We ran HSE06 on a chlorine atom occupying an oxygen lattice site (ClO) in wolframite-type GaTaO4 (Wyckoff position 4g (0.23, 0.11, 0.92)) (remark: further charges may be stable) and found that its (1+/1-) CTL above the VBM is 4.40 eV and its (1+/1-) CTL below the CBM is 0.78 eV.